Simulation summary

Calculations on In substituting for Al (next to 4 Al, 2 Nb and 6 Ti) in Ti2NbAl3 in Cmmm (1 in 18) with DFT-LDA (remark: doubtful: it includes the strain energy of another functional's geometry) yield a substitution energy of 0.5 eV.

Calculations on zirconium substituting for hafnium (Zr_Hf) (next to 2 Au, 6 Hf and 5 Zn) in AuHf4Zn3 in Pmm2 (1 in every 16 substituted) with MACE-MPA-0 (machine-learned potential) yield a substitution energy of -0.1 eV.

Calculations on Pb substituting for Ga (site 2 of 3) in La2IrPt3Ga4 in C222 (1 in 12) with DFT-LDA (remark: doubtful: it includes the strain energy of another functional's geometry) yield a substitution energy of 1.2 eV.

With HSE06 hybrid DFT, we obtain for copper substituting for palladium (Cu_Pd) (14-fold site) in AuIn3Pd5 in P6_3/mcm (1 in every 20 substituted) a substitution energy of 0.8 eV.

With SevenNet-0 (machine-learned potential), we obtain for Cd substituting for Al in Au7Al3 in P63mc (1 in 12) a substitution energy of 0.4 eV.

With HSE06 hybrid DFT, we obtain for tellurium substituting for cobalt (Te_Co) in CoO2Pt in R-3m (1 in every 7 substituted) (remark: doubtful: it includes the strain energy of another functional's geometry) a substitution energy of 6.2 eV.

Calculations on lutetium substituting for tantalum (Lu_Ta) in anti-CdI2-type CTa2 (1 in every 18 substituted) with MS0 (remark: doubtful: it includes the strain energy of another functional's geometry) yield a substitution energy of 1.3 eV.

Calculations on lead substituting for indium (Pb_In) in Br6InTl2Y in R3 (1 in every 4 substituted) with GGA-PBEsol yield a substitution energy of 1.0 eV.

With HSE06 hybrid DFT, we obtain for tin substituting for germanium (Sn_Ge) in GeSi11 in C222 (1 in every 4 substituted) a substitution energy of 0.5 eV.

With r2SCAN meta-GGA, we obtain for lanthanum substituting for strontium (La_Sr) in IrSrZn2 in R3m (1 in every 8 substituted) a substitution energy of -0.6 eV.

With HSE06 hybrid DFT, we obtain for iridium substituting for silicon (Ir_Si) (site 1 of 3) in beta′-Mg9Si5 (1 in every 10 substituted) a substitution energy of 0.3 eV.

With vdW-DF, we obtain for Ge substituting for As in La2Ir4AsP3 in P-4m2 (1 in 4) (remark: doubtful: it includes the strain energy of another functional's geometry) a substitution energy of -0.1 eV.

With r2SCAN meta-GGA, we obtain for Hg substituting for Zn (next to 3 S and 1 Te) in Zn4SSeTe2 in R3m (1 in 16) a substitution energy of 0.9 eV.

Calculations on Mg substituting for Sc in ScHfSb in P4/nmm (1 in 8) with GGA-PBEsol yield a substitution energy of 1.0 eV.

Calculations on Sc substituting for In (site 2 of 2) in CdIn2Se4 in Fmm2 (1 in 8) with rVV10 (remark: doubtful: it includes the strain energy of another functional's geometry) yield a substitution energy of -2.1 eV.

Calculations on Ni substituting for Pd in Ca4PdAg in P4/mcc (1 in 4) with MS1 (remark: doubtful: it includes the strain energy of another functional's geometry) yield a substitution energy of 1.7 eV.